First-principles data

Crystal & System & Theory & Remark & Change in initial-state As 3d binding energy caused by the defect at one atom 4.2 Å from its centre [eV] & Change in initial-state In 3d binding energy caused by the defect at one atom 4.4 Å from its centre [eV] & Change in initial-state As 3d binding energy caused by the defect at one atom 4.4 Å from its centre [eV] & Change in initial-state In 3d binding energy caused by the defect at one atom 4.7 Å from its centre [eV] \\
\hline
overlayer of Al$_{2}$O$_{3}$ on (001)-oriented In$_{0.5}$Ga$_{0.5}$As terminated by arsenic atoms & interstitial H (charge +1; 9.0 Å into the In0.5Ga0.5As from the interface; nearest its centre are H at 0.0 Å, As at 1.5 Å and In at 2.1 Å) in a stack & PBEsol on HSE06 geometries & atoms' shifts narrowly missed their lab check; one small model of the interface; the alloy is an ordered stand-in & 0.18 & 0.20 & 0.18 & 0.21 \\